First-principles data

BaRu2GeAs (I4mm, #107)
functional: DFT-PBEsol
density of states within about 0.2 eV of the Fermi energy: 0.441 states/eV per atom
shear modulus (VRH average): 51.85 GPa
Hill-averaged Young's modulus: 127.4 GPa
elastic stiffness constant C11: 178.6 GPa
elastic stiffness constant C12: 77.15 GPa
elastic stiffness constant C13: 49.00 GPa

ordered Nb0.5Ta0.5Al3 (P4/mmm, #123)
functional: DFT-PBEsol
remark: doubtful: the average over energy may be far from the value at the Fermi level itself, and can even change the other way
density of states within about 0.2 eV of the Fermi energy: 0.142 states/eV per atom

LuIr4Au intermetallic (F-43m, #216)
functional: vdW-DF
density of states within about 0.2 eV of the Fermi energy: 1.093 states/eV per atom

ordered Ba0.5Ca0.5AuBi (P-3m1, #164), constrained to the BaCaAu2Sb2 lattice
functional: DFT-HSE06
density of states within about 0.2 eV of the Fermi energy: 0.038 states/eV per atom

MoIr2Zn intermetallic (P4/mmm, #123)
functional: LDA (VWN)
density of states within about 0.2 eV of the Fermi energy: 0.526 states/eV per atom
mean Fermi speed: 6.211 10⁵ m/s

Ta2V4CN2 (C2, #5)
functional: r²SCAN+SOC
density of states within about 0.2 eV of the Fermi energy: 0.433 states/eV per atom

CsCl-type CoSi, -2.25% equibiaxial strain in (001)
functional: GW (G₀W₀@PBE)
density of states within about 0.2 eV of the Fermi energy: 0.577 states/eV per atom
DOS spin polarization near E_F: -31.45 %

Y2PTe (R-3m, #166)
functional: DFT-PBEsol
density of states within about 0.2 eV of the Fermi energy: 0.362 states/eV per atom
mean Fermi speed: 6.118 10⁵ m/s
shear modulus (VRH average): 49.70 GPa
Hill-averaged Young's modulus: 123.2 GPa
elastic stiffness constant C11: 142.4 GPa
elastic stiffness constant C12: 38.01 GPa

BaRh2Sn intermetallic (R-3m, #166)
functional: DFT-r2SCAN
density of states within about 0.2 eV of the Fermi energy: 0.673 states/eV per atom
mean Fermi speed: 4.518 10⁵ m/s

Si7C (Amm2)
functional: vdW-DF-cx
density of states within about 0.2 eV of the Fermi energy: 0.097 states/eV per atom

TaRh5 intermetallic (P-62m, #189)
functional: r²SCAN+SOC
density of states within about 0.2 eV of the Fermi energy: 1.168 states/eV per atom

In2Ga2N3Sb (R3m), at 8 GPa
functional: SOGGA11
density of states within about 0.2 eV of the Fermi energy: 0.165 states/eV per atom

ZrIrZnIn intermetallic (F-43m, #216)
functional: TM
density of states within about 0.2 eV of the Fermi energy: 0.192 states/eV per atom
mean Fermi speed: 2.611 10⁵ m/s

In2AgZn intermetallic (P4mm, #99)
functional: HISS
density of states within about 0.2 eV of the Fermi energy: 0.299 states/eV per atom

SrCoSi6 (strontium cobalt silicide) (P4/mmm, #123)
functional: DFT-PBEsol
density of states within about 0.2 eV of the Fermi energy: 0.282 states/eV per atom
shear modulus (VRH average): 48.67 GPa
Hill-averaged Young's modulus: 126.2 GPa
elastic stiffness constant C11: 155.2 GPa
elastic stiffness constant C12: 71.78 GPa
elastic stiffness constant C13: 79.78 GPa

SrMgAg intermetallic (P4/nmm, #129)
functional: DFT-HSE06
density of states within about 0.2 eV of the Fermi energy: 0.656 states/eV per atom

V2Cr3 intermetallic (I4/mmm, #139), under biaxial strain of +1% in the (110) plane, other dimensions fixed
functional: DFT-PBEsol
density of states within about 0.2 eV of the Fermi energy: 0.658 states/eV per atom
elastic strain energy: 4.023 meV atom⁻¹
mean biaxial stress (tension positive): 5.273 GPa

CaAg2P (calcium silver phosphide) (Cm, #8)
functional: DFT (LDA)
density of states within about 0.2 eV of the Fermi energy: 0.413 states/eV per atom
mean Fermi speed: 4.585 10⁵ m/s

MnZnGa (P4/nmm)
functional: r²SCAN-L
density of states within about 0.2 eV of the Fermi energy: 0.588 states/eV per atom
DOS spin polarization near E_F: -36.50 %
maximum atom-resolved spin moment: 2.838 μB

Ta5V (P4/mmm)
functional: HSEsol
density of states within about 0.2 eV of the Fermi energy: 1.129 states/eV per atom

TaNb2 intermetallic (Cmcm, #63)
functional: DFT-r2SCAN
density of states within about 0.2 eV of the Fermi energy: 1.419 states/eV per atom

TiRuNiAl (F-43m), on the lattice of TiRuRhAl
functional: DFT-PBEsol
density of states within about 0.2 eV of the Fermi energy: 0.760 states/eV per atom
mean Fermi speed: 3.226 10⁵ m/s
maximum atom-resolved spin moment: 0.000 μB

MoRu2Ni intermetallic (P-6m2, #187)
functional: WC
density of states within about 0.2 eV of the Fermi energy: 1.332 states/eV per atom
mean Fermi speed: 3.059 10⁵ m/s

cubic Laves phase NbCo2, under biaxial strain of +3% in the (001) plane, other dimensions fixed
functional: SCAN
density of states within about 0.2 eV of the Fermi energy: 1.592 states/eV per atom